Au3Cu (Pm-3m), As_{Au}, on 1 of 24 sublattice sites by hybrid DFT (HSE06) (remark: doubtful) → D(E) averaged from about 0.4 eV below to about 0.4 eV above EF 0.271 states/eV per atom
LaPt2Ni3 (P6/mmm) by hybrid DFT (HSE06) (remark: doubtful: the run may have ended in a false, metastable or unconverged electronic or spin state) → D(E) averaged from about 0.4 eV below to about 0.4 eV above EF 0.282 states/eV per atom, spin polarization near EF -11.47 %, largest on-site spin moment 1.044 μ_B
LaY2AlC (P4/mmm) by DFT (r2SCAN) → D(E) averaged from about 0.4 eV below to about 0.4 eV above EF 0.466 states/eV per atom
Mo9NiSi6 (C2), Si_{Mo}^× (15-fold site), 32-atom supercell by SOGGA11 → D(E) averaged from about 0.4 eV below to about 0.4 eV above EF 0.628 states/eV per atom